Crystal; Symmetry; System; Functional; Remark; Result; measured
Ge1 S1 Sr3; Pm-3m, No. 221; -; BEEF-vdW; -; ΔEf -0.9 eV/atom; -
Fe1 S4 Ti2; F-43m, No. 216; under biaxial strain of +3% in the (111) plane; PBEsol; -; "unit-cell parameter a 9.980 Å; mass density 3.748 g/cm3; average nearest-neighbor distance ⟨dNN⟩ 2.288 Å; minimum first-shell distance around S 2.204 Å; longest S bond length in the first coordination shell 2.470 Å; perpendicular strain ε⊥ along the (111) normal -2.843 %"; unstrained Fe1 S4 Ti2 (heideite, C2/m): density = 3.95 g/cm³
Ge1 H6 Sr1; Fm-3m, No. 225; -; rev-vdW-DF2; -; "ν (Hill average) 0.305; polycrystalline longitudinal sound velocity 4.484 km/s; transverse wave speed cT in a polycrystalline solid 2.377 km/s; elastic Debye temperature θD 309.9 K"; -
In4 Ni3 Pd1 Sr4; Pm, No. 6; under biaxial strain of +1% in the (010) plane; r²SCAN; -; V/N 24 A^3/atom; -
Br1 Cu1 Eu1 S1; P4/nmm, No. 129; -; PBEsol; -; "mean density of states in a window of roughly ±0.2 eV centred on EF 2.409 states/eV per atom; spin polarisation near the Fermi level 98.29 %; maximum spin magnetic moment on a single atom 6.578 μB"; -
Au4 Ca5 Mg1; P4/mmm, No. 123; -; MS-B86bl; -; theoretical electronic band gap 0.0 eV; -
VO2; Fm-3m; on the lattice of WO2; r²SCAN+SOC; -; net spin moment 0.3 Bohr magnetons per atom; -
Na2Ba2UO2S4; P-1; +1.5% biaxial strain in the (001) plane; PBEsol; -; ε(0) 13; -
F6 Fe1 Zr1; P4/mmm, No. 123; P4/mmm atomic arrangement with 67% mixed pairs; PBEsol+DMFT; -; theoretical electronic band gap 1.8 eV; -
Cd1 Hg3 Te4; Pmn21, No. 31; (001) biaxial strain, ε∥ = -2.25%, ε⊥ = 0; PBEsol; doubtful: the gap is so narrow that the bands may be crossed or inverted; theoretical minimum direct band gap 0.102 eV; -
Co4 Ge4 Ti1 V3; Pm, No. 6; -; MACE-MPA-0 (machine-learned potential); -; "polycrystalline shear modulus in the Voigt-Reuss-Hill approximation 63.39 GPa; Hill Young's modulus EH 170.0 GPa; ν (Hill average) 0.341; polycrystalline longitudinal sound velocity 5.879 km/s; transverse wave speed cT in a polycrystalline solid 2.888 km/s; elastic Debye temperature θD 408.2 K"; -
C2 Ge1 Si1 Sn4; Pm, No. 6; at a pressure of 4 GPa; HSE06; -; theoretical electronic band gap 0.0 eV; -
Al3 Cu2 Ru1; P-3m1, No. 164; -; LDA (VWN); -; theoretical electronic band gap 0.0 eV; -
P1 Sb1 Te3; C2/m, No. 12; -; HSE06+D3(BJ); doubtful; theoretical electronic band gap 0.2 eV; -
C2H8Cl2N4Te2Zn; P-1, No. 2; -; MACE-MPA-0+D3(BJ) (machine-learned potential); without LO-TO splitting; maximum zone-center phonon frequency (no LO-TO splitting) 3468 1/cm; -
Li2PtH6; Fm-3m; -; SevenNet-0+D3(BJ) (machine-learned potential); -; ΔEf -0.4 eV/atom; -